Computed values

| crystal | symmetry | system | theory | γ_surf [J m-2] |
|---|---|---|---|---|
| K2BaO2 | R-3m | (0001) surface | r2SCAN+rVV10 | 0.08 |